{"compound": "bare α-Al2O3(0001)", "system": "ordered monolayer of the thiol C12H26S (R-SH → RS* + H*, R = dodecyl, H* on a surface anion)", "method": "rev-vdW-DF2", "remark": "not checked against measurements; a small difference, which magnifies errors", "reaction energy per added molecule (on going from 2.56 to 3.41 per nm², negative if favourable) [eV]": -2.3, "reaction energy per added molecule (on going from 3.41 to 5.11 per nm², negative if favourable) [eV]": -2.3}
{"compound": "orthorhombic MoNi3", "space_group": "Pmmn", "system": "at the r2SCAN equilibrium geometry, lattice constants ordered a < c < b", "method": "r²SCAN + Boltzmann transport with a constant mean free path", "remark": "this method missed its lab check; a component's sign depends on the scattering that is assumed; so anisotropic that a polycrystal's value can lie far from the mean", "ordinary weak-field Hall coefficient at 295 K (negative if electron-like) (field along a) [×10⁻¹⁰ m³/C]": 0.521, "ordinary weak-field Hall coefficient at 295 K (negative if electron-like) (field along b) [×10⁻¹⁰ m³/C]": 1.61, "ordinary weak-field Hall coefficient at 295 K (negative if electron-like) (field along c) [×10⁻¹⁰ m³/C]": -0.069, "ordinary weak-field Hall coefficient at 295 K (negative if electron-like) (averaged over directions) [×10⁻¹⁰ m³/C]": 0.689}
{"compound": "substitutional S at the Ir site 0.8 Å below the Si-terminated IrSi(011) surface", "system": "b < a < c setting, S relaxes off-site", "method": "RPBE on rescaled rev-vdW-DF2 geometries", "remark": "the same calculation in rev-vdW-DF2 missed its lab check on pure metals", "substitution energy (S taken from gaseous H2S minus H2, Ir returned to solid Ir) [eV]": 0.87}
{"compound": "polar orthorhombic (Pca21) ZrO2 with Er on 6.25% of the cation sites and compensating vacancies on 1.56% of the O sites", "system": "(111) film at -2% biaxial strain, one quasi-random Zr30Er2O63 cell, single domain, axis 1 the long one and 3 along the polarization as counted from fluorite", "method": "r²SCAN+rVV10", "remark": "not checked against measurements", "elastic constant C11 [GPa]": 399, "elastic constant C22 [GPa]": 387, "elastic constant C33 [GPa]": 375, "elastic constant C23 [GPa]": 133, "elastic constant C13 [GPa]": 137, "elastic constant C12 [GPa]": 175}